Task: estimate the DFT (r2SCAN) result for Y3MgAgAu2Al2 [Amm2].
Answer: states at Fermi level with spin-orbit coupling 0.55 per eV per atom

Task: estimate the r²SCAN+rVV10 result for Fr2EuInI6 [Fm-3m, #225].
Answer: states at Fermi level with spin-orbit coupling 0.58 per eV per atom

Q: What does DFT (r2SCAN) give for Au8Ga2Sn [C2/m]?
A: The states at Fermi level with spin-orbit coupling is 0.36 per eV per atom.

Task: estimate the DFT (r2SCAN) result for Nb3Mo3SnSi [R3, #146].
Answer: states at Fermi level with spin-orbit coupling 0.38 per eV per atom

Q: What does DFT (r2SCAN) give for Ta2V3Pt [P63/mmc, #194]?
A: The states at Fermi level with spin-orbit coupling is 0.86 per eV per atom and the cohesive energy with spin-orbit coupling is 6.09 eV/atom.

Q: What does DFT (r2SCAN) give for PdBi [Cmc21, #36]?
A: The states at Fermi level with spin-orbit coupling is 0.51 per eV per atom.

Task: estimate the DFT (r2SCAN) result for Hf3Co7Ni2 [R-3m].
Answer: states at Fermi level with spin-orbit coupling 0.57 per eV per atom and cohesive energy with spin-orbit coupling 5.22 eV/atom

Q: What does r²SCAN+rVV10 give for CaLa2YTe4 [P2/m]?
A: The states at Fermi level with spin-orbit coupling is 0.53 per eV per atom.